Calculated properties

monoclinic CdSbS2Br (C2/m), -3% [100] uniaxial strain; r²SCAN; lowest zone-center optical phonon frequency (negative if imaginary) 23.93 cm^-1; average ε∞ 7.404; directionally averaged long-wavelength refractive index 2.721